First-principles data

Within DFT (PBEsol), the (110) surface of VRu3Si2 (P4/mmm) (4.1 Å film) is found to have a magnetization M of 0.00 μB per atom. Within hybrid DFT (HSE06), the (11-20) facet of BaIrRhCu (R3m, no. 160) (thickness t = 4.3 Å) is found to have a magnetization M of 0.39 μB per atom. Within BEEF-vdW, PtCoGe (P3m1, no. 156) is found to have a magnetization M of 0.18 μB per atom. Fe2Ir3Zn (P4/mmm, no. 123) was studied in DFT (PBEsol), where its magnetization M equals 0.60 μB per atom. Yb3GdCu8 (P-4m2, no. 115) was studied in TM (remark: 4f moments left out), where its magnetization M equals 0.62 μB per atom. Mn3Cr4Fe3CoSi5 (R3m) was studied in DFT (PBEsol) (remark: doubtful), where its magnetization M equals 0.14 μB per atom. The (100) facet of V2AgO6 (P-1, no. 2) (thickness t = 10.4 Å) was studied in PBEsol+SOC (remark: doubtful), where its magnetization M equals 0.04 μB per atom. Within DFT (PBEsol), MnFeGe (Cmcm, no. 63) is found to have a magnetization M of 0.90 μB per atom. Fe3Ga2Ge4 (Cmcm, no. 63) was studied in DFT (r2SCAN) (remark: doubtful), where its magnetization M equals 0.27 μB per atom. Within PBEsol+U, the (11-20) facet of PdNiF6 (R-3, no. 148) (thickness t = 9.8 Å) is found to have a magnetization M of 0.25 μB per atom. Within DFT (PBEsol), the (100) facet of orthorhombic gadolinium(III) fluoride (thickness t = 9.8 Å) is found to have a magnetization M of 1.75 μB per atom. Within hybrid DFT (HSE06), the (11-20) surface of Mn4NiAuN2 (P-6m2) (7.0 Å film) is found to have a magnetization M of 1.93 μB per atom. Co2Pt3 (I4/mmm, no. 139) was studied in mBEEF, where its magnetization M equals 1.03 μB per atom. The (001) facet of Fe3N2 (Pnma, no. 62) (thickness t = 11.0 Å) was studied in DFT (r2SCAN), where its magnetization M equals 1.69 μB per atom. The (001) facet of CrIrCo2 (Cmcm, no. 63) (thickness t = 8.0 Å) was studied in DFT (PBEsol) (remark: doubtful), where its magnetization M equals 0.27 μB per atom. The (100) facet of MnAu6Ag2 (C2/m, no. 12) (thickness t = 8.6 Å) was studied in r²SCAN+rVV10, where its magnetization M equals 0.52 μB per atom. Within HSE12s, a (101) surface slab of Nb2Pt (approximately 12 Å thick, with V on the outermost Nb sites) is found to have a magnetization M of 0.20 μB per atom. Within DFT-LDA, Fe2Co3 (R-3m, no. 166) (remark: not the ground state) is found to have a magnetization M of 1.56 μB per atom. Ca3Zn5Ru2O12 (R32, no. 155) was studied in optB88-vdW, where its magnetization M equals 0.18 μB per atom. Within DFT (PBEsol), the (100) facet of Cr2As (P4/nmm, no. 129) (thickness t = 7.0 Å) is found to have a magnetization M of 0.79 μB per atom. CoNi4 (I4/m, no. 87) was studied in DFT (PBEsol), where its magnetization M equals 0.83 μB per atom. A (110) surface slab of Cs2TlVF6 (approximately 13 Å thick, with Br on the outermost F sites) was studied in DFT (PBEsol), where its magnetization M equals 0.20 μB per atom. The (11-20) surface of KPrTe2 (R-3m) (4.6 Å film) was studied in DFT (PBEsol), where its magnetization M equals 0.50 μB per atom. Within hybrid DFT (HSE06), a (100) surface slab of Co3Pt2Ni4 (~11 Å thick, indexed on the ordered crystal's axes, outermost Ni replaced by Ru) is found to have a magnetization M of 1.29 μB per atom. The (001) facet of Pt6Ni5P (Immm, no. 71) (thickness t = 11.5 Å) was studied in HSE12s, where its magnetization M equals 0.72 μB per atom. The (100) facet of CeIr2Ge2 (P4/nmm, no. 129) (thickness t = 4.2 Å) was studied in DFT (r2SCAN), where its magnetization M equals 0.11 μB per atom. V4SeS7 (P3m1, no. 156) was studied in r²SCAN+D3(BJ), where its magnetization M equals 0.33 μB per atom. The (101) facet of Cr2Rh3Zn (P4/mmm, no. 123) (thickness t = 11.3 Å) was studied in optB86b-vdW (remark: doubtful), where its magnetization M equals 0.41 μB per atom. Within OFR2, Mn2CoNi3Au2N (Fmm2, no. 42) is found to have a magnetization M of 1.00 μB per atom. Within DFT (r2SCAN), the (101) facet of Ti4VFe5 (P4/mmm, no. 123) (thickness t = 11.4 Å) (remark: doubtful) is found to have a magnetization M of 0.34 μB per atom. MgLa2FeSe6 (R-3, no. 148) was studied in rMS-RPBEl, where its magnetization M equals 0.14 μB per atom. Within BEEF-vdW, ZrTiCo2Ni12 (I4/mmm) is found to have a magnetization M of 0.44 μB per atom.